{"compound": "La2CoNiO5 (lanthanum cobalt nickel oxide)", "space_group": "P-1", "method": "r²SCAN", "remark": "doubtful: the cells may be in different spin or electronic states, so their differences needn't come from the stated change", "mixing enthalpy with respect to C2/c La2Ni2O5 and C2/c La2Co2O5 [meV atom⁻¹]": -2.221}